DFT results

- tetragonal Y2Pd9Pt (P4/mmm): DFT-r2SCAN NN Pd–Pd separation 2.78 Å, NN Pd–Pt separation 2.78 Å, NN Y–Pd separation 2.85 Å
- monoclinic WRuPt4 (C2/m): DFT-r2SCAN NN Pt–Pt separation 2.69 Å, NN Ru–Pt separation 2.75 Å, NN W–Pt separation 2.75 Å
- monoclinic AlSeBr7 (Pc): r2SCAN+rVV10 NN Al–Br separation 2.30 Å, NN Se–Br separation 2.34 Å
- hexagonal CsMnH3 (P6_3/mmc): DFT-r2SCAN NN Mn–H separation 1.92 Å, NN Cs–H separation 3.22 Å
- monoclinic Sr2Ag2US6 (C2/m): r2SCAN+rVV10 NN Ag–S separation 2.46 Å, NN U–S separation 2.56 Å, NN Sr–S separation 2.95 Å
- hexagonal RbKRh2O4 (P-6m2): DFT-r2SCAN NN Rh–O separation 2.09 Å, NN K–O separation 2.64 Å, NN Rb–O separation 2.75 Å
- La3ZnIn2 (P-3m1): DFT-r2SCAN NN La–In separation 3.31 Å, NN La–Zn separation 3.33 Å
- orthorhombic LaMnInTe3 (Pnma): r2SCAN+rVV10 NN Mn–Te separation 2.67 Å, NN La–Te separation 3.23 Å, NN In–Te separation 3.28 Å
- monoclinic Y3CoGa (C2/m): DFT-r2SCAN NN Co–Co separation 2.25 Å, NN Ga–Ga separation 2.58 Å, NN Y–Co separation 2.77 Å
- Tl2InPaF8 (I-4m2): DFT-r2SCAN NN Pa–F separation 2.22 Å, NN In–F separation 2.81 Å, NN Tl–F separation 2.83 Å
- monoclinic Ag2PuCl6 (P2_1/c): r2SCAN+rVV10 NN Pu–Cl separation 2.62 Å, NN Ag–Cl separation 2.68 Å
- orthorhombic Ca3Zn8 (Immm): DFT-r2SCAN NN Zn–Zn separation 2.50 Å, NN Ca–Zn separation 3.14 Å
- monoclinic Rb2PbPuTe4 (P2/m): r2SCAN+rVV10 NN Pu–Te separation 3.04 Å, NN Pb–Te separation 3.24 Å, NN Rb–Te separation 3.58 Å
- tetragonal Ni2Zn3 (P4/mmm): DFT-r2SCAN NN Ni–Zn separation 2.47 Å, NN Zn–Zn separation 2.64 Å
- orthorhombic Zn2Ga3Sn (Cmcm): DFT-r2SCAN NN Zn–Ga separation 2.68 Å, NN Zn–Zn separation 2.68 Å, NN Ga–Ga separation 2.71 Å, NN Ga–Sn separation 2.84 Å
- hexagonal BaZnGe (P6_3/mmc): DFT-r2SCAN NN Zn–Ge separation 2.55 Å, NN Ba–Ge separation 3.53 Å, NN Ba–Zn separation 3.53 Å